Simulation summary

Calculations on the reaction Ti(CH3)Cl3* + H* → TiCl3* + CH4* on Al-terminated Al3Ti(110) precovered with 17.1 H per nm² (1.4 nm² cell) with rev-vdW-DF2 (remark: this method missed its lab check on clean surfaces' barriers; the layer rearranges into a higher form than its reference, and a lower one may exist; the search may have missed a lower arrangement of the layer) yield an activation barrier with respect to the separately adsorbed reactants of 0.48 eV.
With PBEsol ΔSCF on r²SCAN+rVV10 geometries, we obtain for a surface Ga atom (bonded to 3 As, and to O of the adsorbate; 0.4 Å below the adsorbate-free surface's top heavy atom) beside intact adsorbed RuO4 on bare GaAs(110) (coverage 0.74 per nm²) (remark: its lab check passed, but had no case like this; partly dissociated, with a bond stretched by over 18%; its calibration, in a metal, may not carry over; a bond of the surface opens) a Ga 2p3/2 core ionization energy (relative to the vacuum level of the surface with no adsorbate, calibrated using one experimental peak) of 1121.29 eV.
With DFT-r2SCAN, we obtain for a freestanding (111) thin film (t = 1.18 nm) of Mo [Im-3m] (13 atomic layers, with 5.8 F atoms/nm² adsorbed in an ordered layer on the top face, 300 K, current along [1-21]) (remark: not checked against measurements) a width-normalised Sharvin conductance G_Sh/W of 6.63 G₀/nm, a ballistic conductance per unit cross-sectional area of 0.434 ×10¹⁵ S/m², a bulk-normalized ballistic conductance per area of 0.364, a CRTA conductivity divided by the bulk value at identical τ of 0.123 and a ballistic conductance relative to the clean film along the same crystal direction of 0.888.
Calculations on a (100) slab of the tetragonal P42/nmc polymorph of Hf0.5Zr0.5O2 between short-circuited Ni(001) capacitor plates (8 cation planes thick, ordered alloy, clamped to the polar phase's lattice, pseudocubic indices, fourfold axis in the plane along the polar phase's long axis, fcc Ni strained to fit the film, abrupt single-domain model) with r²SCAN+rVV10 (remark: not checked against measurements) yield a total energy of the capacitor minus that of its polar-film counterpart of 80 meV per formula unit and a ΔE_interfaces+field relative to the polar capacitor of 0.16 J/m2.
Calculations on Li_i-Pt_Si in c-Si (charge -1, spin 1, about Cs symmetry, nucleus: Si with 1 Pt at 2.33 Å, 3 Si at 2.34 to 2.35 Å and 1 Li at 2.63 Å, 2.33 Å from the atom with the most spin) with r²SCAN on HSE06 geometries (remark: the ground state is unsure; sensitive to the k-mesh; rough, as it's sensitive to the k-mesh; the isotropic part lacks core polarization) yield an isotropic HFCC of ²⁹Si of -4.26 MHz and a b(²⁹Si) (A∥ = a + 2b) of -5.35 MHz.
With DFT-r2SCAN, we obtain for an O atom (bonded to 1 In, 1 Ga and 2 Zn; 2.74 Å from the defect) at interstitial H (charge -1; as H on metal; nearest metals Ga at 1.7 Å, Zn at 1.7 Å, Zn at 2.7 Å, Ga at 3.3 Å and Ga at 3.3 Å) in InGaZnO4 in the amorphous state (remark: such values missed their lab check; a learned potential made the glass; usually not the lowest form at this charge; includes a lasting rearrangement of the glass) a ¹⁷O quadrupole coupling C_Q (eQV_zz/h) of 1.23 MHz and a quadrupole asymmetry parameter η of 0.85.
With HISS, we obtain for Rh on Si's site in 3C-SiC [F-43m] (net spin 0 μB at charge +1 and 1 μB at charge 0) (remark: this method missed its lab check) a (+1/0) donor level above the valence band of 1.90 eV and a (+1/0) donor level below the conduction band of 0.86 eV.
Calculations on a Ga atom (bonded to 5 O; to 4 O without the defect; 3.81 Å from the defect) at an O vacancy holding two H (charge 0; as two H on metals; the missing O was bonded to 3 Ga; nearest metals Ga at 1.7 Å, Ga at 2.1 Å, Ga at 2.9 Å, Ga at 3.2 Å and Ga at 3.5 Å) in Ga2O3 in the amorphous state with HSE06 on r²SCAN geometries (remark: such values missed their lab check; a learned potential made the glass) yield a ⁷¹Ga C_Q of -27.6 MHz.
With DFT-HSE06, we obtain for Os on Al's site in wurtzite AlN [P63mc] (charge 0, spin 1/2, about Cs symmetry, nucleus: Al with 4 N at 1.88 to 1.90 Å, 3.15 Å from the atom with the most spin, mean of 2 alike) an aluminum-27 nuclear quadrupole coupling eQV_zz/h of -1.83 MHz, a η of 0.36, an integrated spin magnetization in the atom's Voronoi volume of 0.007 electrons, a s-orbital spin population in the atom's PAW sphere of 0.002 electrons, a site-projected net spin of p character (PAW sphere) of 0.001 electrons and an integrated d spin density inside the atomic PAW sphere of 0.001 electrons.
With RPBE//r²SCAN+rVV10, we obtain for the reaction Al* + 3 F* + N2H4(g) → Al vacancy + AlF3(N2H4)(g) at a top Al atom (originally bonded to 3 O and 3 F) on (0001) surface of fluorinated α-Al2O3, 15.3 F atoms/nm² (1.37 nm² cell) (remark: not checked against measurements) an overall reaction energy per atom removed of 0.99 eV.
Calculations on C_i in Bi3SbTe6 [R-3m] (an ordered alloy) with r²SCAN+rVV10 with HSE06 band edges (remark: a lower state may be missing; a further charge may be stable; this method missed its lab check) yield a lower limit of the stable charge states of -2 e.
With DFT-HSE06, we obtain for interstitial O near the HfO2/Ge(001) interface (5.9 Å into the amorphous HfO2 from interface 1, the upper (001) face of Ge against HfO2, bonded to 3 Hf + 1 O at charge 0, bonded to 3 Hf at charge -2) (remark: one site in one model) a total spin magnetic moment (q = -1) of 1 Bohr magnetons, a shortest bond length of the O atom, to Hf, charge state -1 of 2.104 Å, an intrinsic atomic orbital (IAO) partial charge of O in charge state -1 of -0.64 e and a largest Hirshfeld atomic magnetic moment, on O, in charge state -1 of 0.52 Bohr magnetons.
With DFT-HSE06, we obtain for Ir_Zr in monoclinic ZrO2 [P21/c] (net spin 1 μB at charge 0 and 0 μB at charge -1) (remark: the host also self-traps holes; such barriers missed their lab check, and real ones can be far lower) an activation barrier for capture of a hole at charge -1, Marcus model of 0.97 eV.
Calculations on perovskite SrZrO3 with 2 Y for Sr and 1 Sr vacancy in 8 formula units (lowest arrangement found, stress-free, space group Pm) with DD-PBE0 on r²SCAN+rVV10 geometries (remark: not checked against measurements) yield a calculated energy gap of 5.87 eV.
Calculations on Hf diffusing by the vacancy mechanism in Ti2N [P42/mnm] (on Ti's site, paired with a vacancy of Ti) with RPBE on r²SCAN geometries (remark: not checked against measurements) yield a solute–vacancy binding enthalpy at 0 K (positive when the pair is bound) of 0.17 eV.
Calculations on near-interfacial nitrogen vacancy in the Si3N4/GaN(1-100) system (1.6 Å into the GaN from interface 2, at a site bonded to 4 Ga) with DFT-HSE06 (remark: one site in one model; a metastable level; not converged with the cell's size; this method missed its lab check) yield a thermodynamic charge transition level ε(+3/+2) referenced to the GaN valence band maximum of 0.86 eV, a (+3/+2) charge transition level below the CBM of GaN of 2.35 eV, a defect level (+3/+2) above E_V of a-Si3N4 of -0.15 eV and a trap depth below the conduction band of amorphous Si3N4, +3/+2 transition of 4.59 eV.
With TASK, we obtain for S_O near the a-HfO2/monolayer MoS2 interface (0.9 Å into the amorphous HfO2 from interface 2, at a site bonded to 3 Hf) (remark: one site in one model; one charge is only metastable; a nearby site is lower; a lower state of another sort isn't counted; includes a wider rearrangement of the stack; the same calculation in HSE06 missed its lab check) a trap level E_t(+2/+1) measured from E_V of the MoS2 monolayer of 2.10 eV.
Calculations on an O atom (bonded to 3 In; to 4 In without the defect; 3.98 Å from the defect) at interstitial H (charge -1; as a hydroxyl; nearest metals In at 2.6 Å, In at 2.7 Å, In at 2.7 Å, In at 3.0 Å and In at 3.1 Å) in a-In-Zn-O (cation ratio In:Zn = 5:1) with LAK on r²SCAN geometries (remark: such values missed their lab check; a learned potential made the glass; it may ionize in a larger cell; metals trap two of the electrons, and in HSE06 such forms are almost never as stable as charge +1; includes a lasting rearrangement of the glass) yield a ¹⁷O quadrupole coupling C_Q (eQV_zz/h) of -2.56 MHz.
Calculations on the reaction Ni(dmap)* → Ni* + dmap* on Ni/Si-terminated NiSi(010) (axes b < a < c) (dmap: 1-dimethylamino-2-propoxide) with rev-vdW-DF2 yield a d(Ni–N) at the transition state for the bond being cleaved of 2.92 Å, a magnitude of the imaginary vibrational wavenumber at the saddle point, slab kept rigid of 33 cm-1, a net QTAIM charge on the adsorbate in the transition state of -1.11 e and a ZPVE correction to the forward barrier height of -0.04 eV.
Calculations on W on Hf's site in HfSiO4 [I41/amd] with DFT-HSE06 (remark: a further charge may be stable) yield a most positive stable charge state of 2 e and a lower limit of the stable charge states of -4 e.
With r²SCAN+rVV10, we obtain for a shorted capacitor of polar (Pca21) Hf0.5Zr0.5O2 (001) between IrAl(110) electrodes (8 cation planes thick, ordered alloy, CsCl-type IrAl strained to fit the film, abrupt single-domain model, polarization counted from cubic fluorite, polarized from bottom to top, with one O moved from the film's outermost layer into the electrode at the top interface, one per 79 Å², neutral cell, planes counted from the interface that the polarization points away from) (remark: not checked against measurements; an electrode reconstructed; the defect may be spread over several sites) a mean net Bader charge on the cations of cation layer 7 of 2.66 e and a mean net Bader charge on the cations of cation layer 8 of 2.40 e.
Calculations on gaseous GeCl2Br2 (name: dibromodichlorogermane) with binary-encounter-Bethe (BEB) theory on G0W0 levels//ωB97X-D3(BJ) (remark: this method missed its lab check) yield a peak value of the total electron ionisation cross-section Q_ion of 17.7 Å².
With DFT-r2SCAN, we obtain for an O atom (bonded to 2 In and 2 Zn; to 1 In and 3 Zn without the defect; 2.46 Å from the defect) at an O vacancy holding one H (charge +1; as H on metal; the missing O was bonded to 1 In and 3 Zn; nearest metals Zn at 1.9 Å, Zn at 1.9 Å, In at 2.4 Å, Zn at 2.8 Å and In at 3.0 Å) in amorphous In-Zn oxide (In:Zn = 1:2) (remark: such values missed their lab check; a learned potential made the glass; includes a lasting rearrangement of the glass) a ¹⁷O quadrupole coupling C_Q (eQV_zz/h) of -1.24 MHz and a quadrupole asymmetry parameter η of 0.83.
With ωB97M-V without VV10//ωB97X-D3(BJ), we obtain for gaseous Cr(CO)5(PF3) (name: pentacarbonyl(trifluorophosphine)chromium) a permanent dipole moment of 0.41 D.
With rev-vdW-DF2, we obtain for IrCl3* → IrCl2* + Cl* on Ir(111) precovered with 7.8 CO/nm² (1.03 nm² cell) (remark: the layer rearranges into a higher form than its reference, and a lower one may exist) a d(Ir–Cl) at the transition state for the bond being cleaved of 2.91 Å, a magnitude of the imaginary vibrational wavenumber at the saddle point, slab kept rigid of 112 cm-1, a net QTAIM charge on the adsorbate in the transition state of -0.47 e and a ZPVE correction to the forward barrier height of -0.01 eV.
With DFT-HSE06, we obtain for Vac_O-Al_La in hexagonal La2O3 (charge +1, spin 1/2, on the O site with 6 La at a mean 2.73 Å, about Cs symmetry, nucleus: La with 6 O at 2.32 to 2.70 Å, 4.15 Å from the atom with the most spin, mean of 2 alike) (remark: the isotropic part lacks core polarization) a ¹³⁹La Fermi contact hyperfine coupling of 110 MHz and an anisotropic ¹³⁹La hyperfine coupling constant b (A∥ = a + 2b) of 16.5 MHz.
Calculations on the reaction Si-O + NH3 → Si-NH2 + H-O of one molecule with one Si-O bond in TiSi2O6 in the amorphous state (at one 1.61 Å bond picked as typical, with the attacked Si bonded to 4 O, and the leaving O to 2 Si at an angle of 134° to the bond, in the product) with r²SCAN+rVV10 (remark: a learned potential made the glass; other bonds change too; the attacked bond doesn't fully break) yield a net atomic charge on the attacked Si (Bader) of 3.21 e, a net Bader charge on the departing O of -1.51 e, a Bader charge on the N atom of the molecule of -1.56 e and a Bader charge on the transferred H atom of 0.68 e.
With optB88-vdW//rev-vdW-DF2, we obtain for the reaction NH3* → NH2* + H* on Ru(10-15) precovered with 2.4 Me-amd per nm² (1.69 nm² cell, Me-amd: N,N'-dimethylacetamidinate) (remark: the same calculation in rev-vdW-DF2 missed its lab check on clean surfaces' barriers; any barrier to entering the layer is left out) a transition-state energy relative to the gas-phase reactant of 0.24 eV.
With harmonic transition-state theory on optB88-vdW//rev-vdW-DF2, we obtain for the elementary step Rh(cyclo-CCHCHCHCH)(C2H4)2* → Rh(C2H4)2* + cyclo-CCHCHCHCH* on RhAl(110) (Al/Rh-terminated) (remark: the same calculation in rev-vdW-DF2 missed its lab check on barriers; an adsorbate's ring lies on the surface, and has nearly left its metal) a log₁₀ of the forward rate constant k_f (s⁻¹) at 200 °C of 8.7, a log₁₀ of the forward rate constant k_f (s⁻¹) at 300 °C of 9.5 and a log₁₀ of the forward rate constant k_f (s⁻¹) at 400 °C of 10.0.
Calculations on Pt migration by the interstitial mechanism in cubic Y2O3 [Ia-3] (path: the lowest for long-range travel, charge +2) with DFT-HSE06 (remark: a rival form or path lies close; not checked against measurements) yield a migration volume (positive if pressure raises the barrier) of -3.8 Å3, a dE_m/dε for in-plane biaxial strain, (001) plane (ε > 0 in tension, min. over orientations) of -126 meV/%, a strain derivative of the migration barrier for biaxial strain in the (001) plane (tensile positive), maximum over orientations of 171 meV/%, a lower limit over orientations of the slope of hopping barrier versus tensile strain, uniaxial loading along [110] of -132 meV/% and a maximum strain derivative of the migration barrier over orientations, uniaxial stress along [110] (tensile strain positive) of 136 meV/%.
With DFT-r2SCAN, we obtain for a Bi atom occupying an Al lattice site in InAl3P4 [P-43m, no. 215] (an ordered alloy) a Bader charge of the Bi atom in charge state +2 of 0.82 e, a Bader charge of the Bi atom in charge state +1 of 0.84 e and a Bader charge of the Bi atom in charge state 0 of 0.86 e.
With DD-PBE0 + transition-state theory with r²SCAN prefactors, we obtain for H_i in a-In-Ga-Zn-O (In:Ga:Zn = 2:2:1) (168-atom sample no. 6) (remark: a learned potential made the glass; the activation energy is too high, to judge by measurements; corrected for the glass's own relaxation) a log10(D [cm²/s]) (q = +1, T = 100 °C) of -16.6, a log10(D [cm²/s]) (q = +1, T = 200 °C) of -13.4, a log10(D [cm²/s]) (q = +1, T = 300 °C) of -11.4 and a log10(D [cm²/s]) (q = +1, T = 400 °C) of -10.0.